Computed values

According to r²SCAN, Am2Hf2O7 [Fd-3m] has an average atomic basin volume of americium from Bader analysis of 17.5 Å^3, an average atomic basin volume of hafnium from Bader analysis of 10.0 Å^3 and an average atomic basin volume of oxygen from Bader analysis of 13.5 Å^3. According to r²SCAN, MnSi₂Y [Pnma, No. 62] has an electric field gradient Vzz at Y of -1.93 ×10²¹ V/m², a η of the EFG at Y of 0.23, an electric field gradient Vzz at Mn of 2.06 ×10²¹ V/m², a η of the EFG at Mn of 0.81, a Mn quadrupolar coupling magnitude of 16.4 MHz and a highest ν_NQR(Mn) of 4.49 MHz. According to HSE06, CrN₄SrY₂ [Cmcm, No. 63] has a calculated E_gap of 1.04 eV. At the r²SCAN+rVV10 level, FSe [P1, No. 1] shows an average atomic basin volume of selenium from Bader analysis of 25.4 Å^3 and an average atomic basin volume of fluorine from Bader analysis of 15.3 Å^3. According to HSE06, Rb3Au2TlBi2 [Pm] has a calculated E_gap of 0.19 eV. At the r²SCAN level, FO₁₈Ru₆Sr₄ [I23, No. 197] shows an average volume per atom of 13.1 A^3/atom. At the r²SCAN level, Au₄Ca₂SnZn₃ [P4̄m2, No. 115] shows a small-sphere absorption in water over the 400–700 nm range of 23 μm²/μm³ and a small-sphere absorption in water over the 700–1350 nm range of 3.4 μm²/μm³. According to HSE06, Cs₃I₄In [Cmmm, No. 65] has a calculated E_gap of 3.67 eV. According to r²SCAN, ThV2Al20 [Fd-3m] has a total DOS at the Fermi energy calculated with SOC of 0.34 per eV per atom. At the r²SCAN+rVV10 level, Na4Y3PaSe8 [R-3m] shows a total DOS at the Fermi energy calculated with SOC of 0.42 per eV per atom. At the r²SCAN level, CrNiPtV [Pmmm, No. 47] shows a shortest Ni–Pt distance of 2.62 Å and a shortest V–Cr distance of 2.62 Å. According to r²SCAN, FeInNNi₂ [P4/mmm, No. 123] has a N quadrupolar coupling magnitude of 0.723 MHz and a highest ν_NQR(N) of 0.542 MHz. At the r²SCAN level, CaNi₉Sn₂ [P4/mbm, No. 127] shows a n(Ni 3d) per atom summed over filled states of 8.9, a centroid of the occupied Ni 3d PDOS (EF = 0) of -2.14 eV, a n(Sn 5s) per atom summed over filled states of 1.5, a centroid of the occupied Sn 5s PDOS (EF = 0) of -8.30 eV, a n(Sn 5p) per atom summed over filled states of 3.1 and a centroid of the occupied Sn 5p PDOS (EF = 0) of -4.21 eV. According to r²SCAN, CrS₈Ta₄ [P6₃/mmc, No. 194] has a maximum spin moment within an atomic sphere of 2.75 Bohr magnetons and an energy of the most stable non-altermagnetic spin configuration with respect to the most stable altermagnetic one of -97 meV per magnetic atom. According to r²SCAN+rVV10, CrMoS₂Se₂ [P6̄m2, No. 187] has a Mo quadrupolar coupling magnitude of 4.41 MHz, a highest ν_NQR(Mo) of 1.32 MHz, an electric field gradient Vzz at Se of -13.1 ×10²¹ V/m², a η of the EFG at Se of 0.13, an electric field gradient Vzz at S of -5.70 ×10²¹ V/m² and a η of the EFG at S of 0.00. According to r²SCAN, IrLa₂Ni₂ [Immm, No. 71] has a K0 of 100 GPa. At the r²SCAN+rVV10 level, Cl₆KPb₂Tl [R3, No. 146] shows an effective hole mass parallel to the ab plane of 0.69 mₑ and a hole effective mass along the c axis of 0.94 mₑ. At the r²SCAN shifted to the HSE06 gap level, Ca₂MgO₆Te [P2₁/c, No. 14] shows a n at 589 nm along the indicatrix axis 19° from the crystallographic c axis of 1.85, a refractive index n along [010] at λ = 589 nm of 1.85 and a 589 nm refractive index along an indicatrix axis inclined at 16° to a of 1.86. At the r²SCAN level, Al₃Rh₂Ti [P4/mmm, No. 123] shows a heat of formation of -0.91 eV per atom. According to r²SCAN+rVV10, BaIrSb₂ [Cmcm, No. 63] has an elastic constant C11 of 118 GPa, an elastic constant C12 of 40.9 GPa, an elastic constant C13 of 46.3 GPa, an elastic constant C22 of 125 GPa, an elastic constant C23 of 60.4 GPa and an elastic constant C33 of 140 GPa. According to r²SCAN, the 193Ir Mössbauer spectrum of Ca2NiIrO6 [C2/m] has an Ir isomer shift relative to Ir metal of 0.76 mm/s. According to r²SCAN+rVV10, ordered KTe₀.₅S₁.₅ [P2₁/c, No. 14] has a n(K 3p) per atom summed over filled states of 6.0, a DOS-weighted average of E − E_VBM over occupied K 3p states of -12.36 eV, a n(Te 5s) per atom summed over filled states of 1.8, a DOS-weighted average of E − E_VBM over occupied Te 5s states of -11.36 eV, a n(Te 5p) per atom summed over filled states of 3.2 and a n(S 3p) per atom summed over filled states of 4.9. According to r²SCAN, ScMgAgGa [F-43m] has a small-sphere absorption in water over the 400–700 nm range of 16 μm²/μm³ and a small-sphere absorption in water over the 700–1350 nm range of 5.8 μm²/μm³. At the r²SCAN+rVV10 level, KSnS3 [P-1] shows an average volume per atom of 26.3 A^3/atom.